{"compound": "Sc3In2GaN6", "space_group": "C2/m", "method": "DFT-PBEsol", "hole conductivity effective mass (directional harmonic mean) [mₑ]": 0.608}